[r²SCAN+rVV10] m-ZrO₂(-111) fluorinated to 18.0 F per nm², top Zr atom (originally bonded to 6 F; already out on the surface, 6.4 Å from its lattice site) carrying 2 Br (the surface has 2 F fewer), in a rebuilt form of the surface, 1.33 nm² cell (remark: the surface has many rebuilt forms, and lower ones may exist; the surface is metastable, as it has a lower form): Bader charge on Zr = 2.58 e, total Bader charge on the ligands = -1.13 e, outward atomic displacement of Zr = 0.00 Å, smallest bond length linking the zirconium atom to the surface = 2.21 Å, Nb(Zr–surface), remaining = 3